Simulation summary

Task: estimate the LAK result for neutral antisite Rh on the Pt sublattice in Mg$_{5}$Rh$_{2}$Pt (Pbam, no. 55) (32-site supercell, all Δμ = 0 relative to the elemental phases) (remark: doubtful: it includes the strain energy of another functional's geometry).
Answer: ΔE$_{f}$ 0.8 eV

Task: estimate the DFT-LDA result for a neutral S vacancy (site 1 of 5) in Sn2Pt2S7Te (Cm) (24-atom cell, from the pure elements) (remark: doubtful: it includes the strain energy of another functional's geometry).
Answer: ΔE$_{f}$ 1.9 eV

Q: What does HSE give for a neutral O vacancy in SrRuTeO6 (P312) (27-atom cell, from the pure elements)?
A: The ΔE$_{f}$ is 2.9 eV.

Task: estimate the SevenNet-l3i5 (machine-learned potential) result for a neutral As vacancy in SnSi2As4 (P-42m) (28-atom cell, from the pure elements).
Answer: ΔE$_{f}$ 0.9 eV

Q: What does r²SCAN+SOC give for a neutral Rh vacancy in LaRh2CoGa4 (R-3m) (32-atom cell, from the pure elements) (remark: doubtful: it includes the strain energy of another functional's geometry)?
A: The ΔE$_{f}$ is 1.8 eV.

Q: What does r²SCAN give for a neutral Mg vacancy (site 2 of 2) in Mg2ZrSnO6 (R3) (40-atom cell, from the pure elements)?
A: The ΔE$_{f}$ is 9.3 eV.

Task: estimate the DFT-LDA result for a neutral In-on-Sb antisite (site 2 of 4) in In5AsSb4 (Cm) (30-atom cell, from the pure elements) (remark: doubtful: it includes the strain energy of another functional's geometry).
Answer: ΔE$_{f}$ 1.3 eV

Task: estimate the BEEF-vdW result for neutral antisite Te on the Ag sublattice (site 1 of 2) in AgSbTe$_{2}$ (P$\bar{3}$m1, no. 164) (36-site supercell, all Δμ = 0 relative to the elemental phases) (remark: doubtful: it includes the strain energy of another functional's geometry).
Answer: ΔE$_{f}$ 0.2 eV

Q: What does r²SCAN+rVV10 give for a neutral Hf vacancy in Hf2ZrNi4Si4 (C2/m) (33-atom cell, from the pure elements) (remark: doubtful: it includes the strain energy of another functional's geometry)?
A: The ΔE$_{f}$ is 4.4 eV.

Task: estimate the HSE result for a neutral Pt-on-V antisite in V2Pt3 (I4/mmm) (25-atom cell, Pt-rich) (remark: doubtful: it includes the strain energy of another functional's geometry).
Answer: ΔE$_{f}$ -0.5 eV

Task: estimate the HSE result for a neutral C vacancy in Sc$_{4}$CSe$_{3}$ (Cmmm, no. 65) (32-site supercell, all Δμ = 0 relative to the elemental phases) (remark: doubtful: it includes the strain energy of another functional's geometry).
Answer: ΔE$_{f}$ 2.1 eV

Q: What does HSE give for a neutral Te vacancy (3-fold site) in RhAgTe$_{4}$ (P2/m, no. 10) (24-site supercell, all Δμ = 0 relative to the elemental phases) (remark: doubtful: it includes the strain energy of another functional's geometry)?
A: The ΔE$_{f}$ is 1.3 eV.

Task: estimate the HSE result for a neutral C vacancy (next to 6 Mo) in VMo$_{3}$Ga$_{2}$C$_{2}$ (P3m1, no. 156) (32-site supercell, all Δμ = 0 relative to the elemental phases) (remark: doubtful: it includes the strain energy of another functional's geometry).
Answer: ΔE$_{f}$ -0.1 eV

Q: What does r²SCAN give for a neutral Sr vacancy (12-fold site) in Sr4Zn (Pm-3m) (35-atom cell, Sr-rich)?
A: The ΔE$_{f}$ is 0.7 eV.

Task: estimate the HSE result for a neutral Pt vacancy (site 6 of 8) in Fe5Co3Pt8 (Pm) (32-atom cell, from the pure elements) (remark: doubtful: it includes the strain energy of another functional's geometry).
Answer: ΔE$_{f}$ 2.5 eV

Q: What does PET-OMat-S (machine-learned potential) give for neutral antisite In on the Te sublattice (site 1 of 3) in ordered InTe$_{0.375}$Se$_{0.25}$S$_{0.375}$ (Cm, no. 8) (48-site supercell, all Δμ = 0 relative to the elemental phases)?
A: The ΔE$_{f}$ is 0.5 eV.

Task: estimate the r²SCAN result for a neutral Ba vacancy in BaZn$_{2}$Bi$_{2}$ (I4/mmm, no. 139) (25-site supercell, all Δμ = 0 relative to the elemental phases).
Answer: ΔE$_{f}$ 3.2 eV

Task: estimate the r²SCAN+SOC result for a neutral Ti vacancy (site 5 of 5) in WTi$_{5}$C$_{4}$Si$_{2}$ (P3m1, no. 156) (48-site supercell, all Δμ = 0 relative to the elemental phases) (remark: doubtful: it includes the strain energy of another functional's geometry).
Answer: ΔE$_{f}$ 6.4 eV

Task: estimate the DFT-LDA result for a neutral Ir vacancy (site 2 of 3) in Ti$_{4}$Ir$_{3}$ (P$\bar{1}$, no. 2) (28-atom simulation cell, Ti-rich chemical potentials) (remark: doubtful: it includes the strain energy of another functional's geometry).
Answer: ΔE$_{f}$ 0.9 eV

Task: estimate the GGA-PBEsol result for neutral antisite Cr on the Mo sublattice in V$_{4}$MoCr$_{3}$ (Pmmm, no. 47) (32-site supercell, all Δμ = 0 relative to the elemental phases).
Answer: ΔE$_{f}$ 0.0 eV

Task: estimate the HSE result for a neutral In vacancy in Zr$_{7}$In (Fm$\bar{3}$m, no. 225) (32-atom simulation cell, In-rich chemical potentials) (remark: doubtful: it includes the strain energy of another functional's geometry).
Answer: ΔE$_{f}$ 3.8 eV

Q: What does r²SCAN give for neutral H at an interstitial site in LaRhGa (P4/nmm, no. 129) (24-site supercell, all Δμ = 0 relative to the elemental phases)?
A: The ΔE$_{f}$ is -0.7 eV.

Task: estimate the TPSS result for a neutral B vacancy (site 2 of 5) in InB$_{5}$P$_{3}$As$_{3}$ (Cm, no. 8) (36-site supercell, all Δμ = 0 relative to the elemental phases) (remark: doubtful: it includes the strain energy of another functional's geometry).
Answer: ΔE$_{f}$ -0.3 eV

Q: What does GGA-PBEsol give for neutral O at an interstitial site in RuRh$_{4}$ (C2/m, no. 12) (30-atom simulation cell, Rh-rich chemical potentials)?
A: The ΔE$_{f}$ is 1.2 eV.

Task: estimate the r²SCAN result for a neutral Sn vacancy in Au$_{2}$In$_{6}$Sn (P$\bar{3}$m1, no. 164) (36-site supercell, all Δμ = 0 relative to the elemental phases) (remark: doubtful).
Answer: ΔE$_{f}$ 0.6 eV

Task: estimate the HSE result for a neutral Ni vacancy (next to 4 Al, 5 Co and 3 Ni) in Co$_{2}$Ni$_{3}$Al$_{2}$ (C2/m, no. 12) (28-site supercell, all Δμ = 0 relative to the elemental phases) (remark: doubtful: it includes the strain energy of another functional's geometry).
Answer: ΔE$_{f}$ 1.5 eV

Q: What does GGA-PBEsol give for neutral antisite W on the Ti sublattice in HfWTi$_{2}$O$_{8}$ (C2/m, no. 12) (36-site supercell, all Δμ = 0 relative to the elemental phases) (remark: doubtful: it relaxed to a cell whose proportions differ from the given one's by over 8%)?
A: The ΔE$_{f}$ is 4.2 eV.

Q: What does r²SCAN give for neutral antisite Te on the S sublattice (site 3 of 4) in ordered PtS$_{0.8}$Se$_{0.6}$Te$_{0.6}$ (P3m1, no. 156) (45-site supercell, all Δμ = 0 relative to the elemental phases) (remark: doubtful: it includes the strain energy of another functional's geometry)?
A: The ΔE$_{f}$ is -0.1 eV.

Q: What does r²SCAN give for a neutral N vacancy in ScZr$_{2}$InN (P4/mmm, no. 123) (30-site supercell, all Δμ = 0 relative to the elemental phases)?
A: The ΔE$_{f}$ is 4.2 eV.

Q: What does GGA-PBEsol give for a neutral C vacancy in CsCuC$_{2}$ (P4$_{2}$/mmc, no. 131) (32-site supercell, all Δμ = 0 relative to the elemental phases)?
A: The ΔE$_{f}$ is 3.9 eV.

Task: estimate the GGA-PBEsol result for a neutral H vacancy in SrBeAsH (P4/nmm, no. 129) (32-site supercell, all Δμ = 0 relative to the elemental phases).
Answer: ΔE$_{f}$ 1.3 eV

Task: estimate the r²SCAN+D3(BJ)-ATM result for a neutral C self-interstitial in Si$_{11}$C (P$\bar{4}$m2, no. 115) (48-atom simulation cell, Si-rich chemical potentials).
Answer: ΔE$_{f}$ 1.8 eV